First-principles data

SiHF3* → SiF3* + H* on the Si-terminated C54-TiSi2(111) surface by RPBE//rev-vdW-DF2 (remark: DFT didn't follow the whole path) => Ea,app (from the gas-phase reactant) 0.66 eV
Al single atom on free-standing 1L h-BN with a four-atom vacancy cluster (one N plus three neighbours) whose 6 rim atoms are substituted by O by r2SCAN+rVV10 (remark: this method missed its lab check) => depth of the deepest binding site below the free-atom energy (positive if bound) 0.43 eV, ETS (through-sheet penetration, free atom = 0) 0.15 eV, E_f at the lowest-energy site (μ_Al = bulk Al) 3.31 eV, ΔETS for passing through the sheet (ref. bulk Al) 3.88 eV, energy at the most stable site relative to an adatom on the pristine sheet -0.13 eV, energy at the top of the pass-through path measured from the adatom state on the pristine monolayer 0.45 eV
Al3Sc(111), Al/Sc-terminated: CN* → C* + N* by RPBE//rev-vdW-DF2 (remark: the surface itself rearranges) => intrinsic activation energy of the surface step, from the adsorbed reactant 0.88 eV
non-crystalline In-Ga oxide of metal composition In:Ga = 1:2, O atom (bonded to 3 Ga; 3.65 Å from the defect) at an O vacancy (charge +2; the missing O was bonded to 1 In and 2 Ga; nearest metals Ga at 2.1 Å, In at 2.1 Å, Ga at 2.2 Å, Ga at 2.6 Å and Ga at 3.4 Å) by r2SCAN meta-GGA (remark: such values missed their lab check; a learned potential made the glass; includes a lasting rearrangement of the glass) => C_Q(¹⁷O) 5.75 MHz, η (EFG) 0.46
non-crystalline In-Zn oxide of metal composition In:Zn = 1:3, Zn atom (bonded to 4 O at 1.95 to 2.00 Å), undefected host, quenched structure no. 2 by r2SCAN with semicore states (remark: such values missed their lab check; a learned potential made the glass) => ⁶⁷Zn NMR quadrupolar coupling parameter C_Q -13.3 MHz
gas-phase dissociative electron attachment e⁻ + HfCl4(NMe3) → HfCl3(NMe3)⁻ + Cl by B2GP-PLYP-D3(BJ)//ωB97X-D3(BJ) (remark: not checked against measurements) => minimum energy thermochemically required for the reaction at 0 K 4.58 eV
amorphous Al2O3 with 7.2 OH per 100 Å² of surface, reaction RuCpEt(CO)2 → Ru(C5H5)Et(CO)* + CO (RuCpEt(CO)2 = dicarbonyl(cyclopentadienyl)(ethyl)ruthenium), A = 1.11 nm² per cell by r2SCAN+rVV10 (remark: not checked against measurements; one patch of a glass that a learned potential made; the slab has a lower form) => E(adsorbed products) − E(separated reactants) 0.53 eV, overall energy change of reaction from isolated reactants to isolated products 0.85 eV, ΔE_rxn (separated reactants → separated products, surface annealed) 0.73 eV, gaseous product desorption energy 0.32 eV
reaction Mo(acac)3(g) + 9 O2(g) → Mo(s) + 9 CO2(g) + 6 CO(g) + 21/2 H2(g), acac: acetylacetonate by r2SCAN+rVV10//rev-vdW-DF2 (remark: this method missed its lab check, putting depositions too far uphill) => electronic contribution to the reaction energy -22.52 eV, reaction Gibbs energy at 200 °C with all gaseous species at partial pressures of 1 bar -34.48 eV, reaction Gibbs energy at 300 °C with all gaseous species at partial pressures of 1 bar -36.52 eV, reaction Gibbs energy at 400 °C with all gaseous species at partial pressures of 1 bar -38.57 eV
fragmentation of a C6 chain adsorbed on Si-terminated TaSi2(10-12) into surface-bound CCCC and C2, chain-C6: a chain of bare carbon atoms by rev-vdW-DF2 (remark: not checked against measurements) => reaction energy with each species adsorbed separately 0.09 eV
the gas-phase reaction GaF2Cl → GaFCl + F by r2SCAN-D4//PBE0-D3(BJ) (remark: not checked against measurements) => bond dissociation enthalpy (BDE) at 298 K 495.3 kJ/mol
clean Ir(111), C atom (bonded to O and Co, and to 3 Ir of the surface) of intact adsorbed CoCp(CO)2, adsorbate coverage of 0.98 per nm² by RPBE ΔSCF on r2SCAN+rVV10 geometries (remark: not checked against measurements; partly dissociated, with a bond stretched by over 18%; at best metastable, as a reacted form is lower) => C 1s core-level shift relative to C bonded to O and Co in gas-phase CoCp(CO)2, after adding the work function of the adsorbate-free surface -2.09 eV
single interstitial Sb atom in a-Al2O3, charge state +4, EF at midgap, averaged over the lowest-energy site of each cell by r2SCAN meta-GGA (remark: not checked against measurements; a learned potential made the glass; charge or spin leaves the guest in some cells; an electronic state is unsure) => insertion energy relative to bulk Sb 6.39 eV, solution energy referenced to the isolated Sb atom 3.85 eV